Calculated properties

Compound & System & Method & Remark & Result \\
\hline
[Cu(C2H8N2)(OH)] dissolved in water & distorted T-shaped, singlet, ligand bound by 2 amine N; ligand, in any protonation state: ethylenediamine & ωB97M-V/SMD//B3LYP-D4 with no outer waters & - & lowest Wiberg bond order from Cu to the ligand's amine N 0.06; highest Wiberg bond order from Cu to the ligand's amine N 0.23; Wiberg bond order from Cu to hydroxide 0.28 \\
the gas-phase dissociative electron attachment e⁻ + Rh(allyl)(CO)3 → Rh(CO)3 + allyl⁻ & - & ωB97M-V//ωB97X-D3(BJ) & not checked against measurements & thermochemical threshold energy at 0 K 1.82 eV \\